First-principles data

formula & symmetry & case & theory & remark & formation enthalpy [eV atom⁻¹] & experiment \\
\hline
orthorhombic Ti$_3$Ag$_3$Au & Cmmm & - & PBEsol & - & -0.16 & - \\
tetragonal CdPbP$_2$ & P$\bar{4}$m2 & - & PBEsol & - & 0.13 & - \\
rhombohedral KAgC$_2$N$_2$ & R$\bar{3}$m & - & PET-OMAD-S (machine-learned potential) & - & 0.05 & KAgC2N2 (P-31c): formation enthalpy = -16.3 kJ/mol, or -0.0282 eV/atom (298.15 K) \\
ZnTi4In5 & P4/mmm & - & MACE-MPA-0 (machine-learned potential) & - & -0.08 & - \\
Zn6NSbBi2 & Fm-3m & - & SCAN & doubtful: it includes the strain energy of another functional's geometry & 0.35 & - \\
monoclinic Cu$_2$ZrTe$_3$ & P2$_1$/m & - & HSE06+D3(BJ) & doubtful: it includes the strain energy of another functional's geometry & -0.57 & - \\
rhombohedral CaTl$_2$Se$_2$O$_8$ & R$\bar{3}$m & - & SOGGA & - & -1.23 & - \\
monoclinic Cs$_4$MgCdSn$_2$ & C2/m & C2/m order with 33% unlike pairs & TM & doubtful: it includes the strain energy of another functional's geometry & -0.19 & - \\
hexagonal ScCdGa & P$\bar{6}$m2 & - & PBEsol & - & -0.44 & - \\
SnPb4Se4Te & R3m & - & rev-vdW-DF2 & - & -0.52 & - \\
orthorhombic Gd$_9$ZnGa$_2$ & Cmmm & - & r²SCAN & - & -0.28 & - \\
trigonal W$_4$IrRhAl$_6$ & P$\bar{3}$m1 & - & PET-OMat-S (machine-learned potential) & - & -0.29 & - \\
rhombohedral BaZnC$_2$O$_6$ & R$\bar{3}$m & - & r²SCAN & - & -2.00 & - \\
trigonal Ba$_2$NiCu$_3$Si$_2$ & P3m1 & - & r²SCAN & - & -0.33 & - \\
monoclinic Ti$_6$C$_5$O & C2/m & - & r²SCAN & - & -1.40 & - \\
orthorhombic Fe$_5$Co$_2$Ni & Cmm2 & - & r²SCAN & doubtful: it includes the strain energy of another functional's geometry & -0.04 & - \\